Task: estimate the HSE06 result for Pt-for-Si substitution near the Si$_4$O$_5$N$_2$/Si(001) interface (located in Si, interface 1 at a distance of 3.4 Å) (remark: one site in one model; shallow levels aren't counted).
Answer: charge state of lowest formation energy with E$_F$ at the silicon valence band edge 1 e and charge state of lowest formation energy at the Si conduction band minimum -1 e

Q: What does TASK give for H_i near the interfaces of the ZrO$_2$/SiO$_2$/Si(001) stack (0.7 Å into a-SiO$_2$ from interface 2 (first SiO$_2$-ZrO$_2$ interface), bonded to 1 O for q = +1, to 1 Zr for q = -1) (remark: one site in one model; shallow levels aren't counted; its depth differs with its charge)?
A: The charge state of lowest formation energy with E$_F$ at the silicon valence band edge is 1 e and the charge state of lowest formation energy at the Si conduction band minimum is -1 e.

Q: What does TASK give for an O vacancy near the interface of HfO2/SiO2 on Si(001) (2.8 Å into the amorphous HfO2 from interface 3, the second interface of SiO2 with HfO2, at a site bonded to 4 Hf) (remark: one site in one model; shallow levels aren't counted; the defect moves or rebonds away from this site; a lower structure may be missing)?
A: The charge state of lowest formation energy with E$_F$ at the silicon valence band edge is 2 e and the charge state of lowest formation energy at the Si conduction band minimum is 0.00 e.

Task: estimate the r2SCAN result for H-decorated Pt_Si near the interface of SiO$_2$ on Si(001), interface model 3 (located in Si, interface 1 at a distance of 3.4 Å) (remark: one site in one model; shallow levels aren't counted; the passivant doesn't stay bonded at the defect).
Answer: charge state of lowest formation energy with E$_F$ at the silicon valence band edge 1 e and charge state of lowest formation energy at the Si conduction band minimum -1 e

Task: estimate the HSE06 result for interstitial H near the interface of Si3N4 on Si(111) (1.3 Å into the amorphous Si3N4 from interface 2, bonded to 1 N at charge +1, bonded to 1 N at charge -1) (remark: one site in one model; shallow levels aren't counted; its rebonding leaves an atom further out short of a bond; the H stays a proton, with its electrons on the stack's own atoms).
Answer: charge state of lowest formation energy with E$_F$ at the silicon valence band edge 1 e and charge state of lowest formation energy at the Si conduction band minimum -1 e